Calculated properties

With DFT (r2SCAN), we obtain for MoAlB MAB phase in Cmcm a phonon-limited resistivity at 300 K along the best direction in r2SCAN, with any correction for spin-orbit coupling of 12.09 μΩ cm.

With DFT (r2SCAN), we obtain for Rh6Zn5Ga intermetallic in C2/m (spin-orbit: if heavy) a phonon-limited resistivity at 300 K along the best direction in r2SCAN, with any correction for spin-orbit coupling of 4.37 μΩ cm, a ratio of the highest to the lowest resistivity by direction in r2SCAN, with any correction for spin-orbit coupling of 1.07, a phonon-limited resistivity at 77 K by Ziman's formula in r2SCAN, with any correction for spin-orbit coupling of 0.75 μΩ cm, a rise of the phonon-limited resistivity with temperature at 300 K in r2SCAN, with any correction for spin-orbit coupling of 0.357 % per K, a Drude lifetime of the electrons at 300 K of 25.4 fs and a plasma energy in r2SCAN of 6.54 eV.

With DFT (r2SCAN), we obtain for Sc6GeSe5 in C2/m a phonon-limited resistivity at 300 K along the best direction in r2SCAN, with any correction for spin-orbit coupling of 27.53 μΩ cm.

Calculations on LaPdIn5 intermetallic in P4/mmm with DFT (r2SCAN) yield a phonon-limited resistivity at 300 K along the best direction in r2SCAN, with any correction for spin-orbit coupling of 15.63 μΩ cm.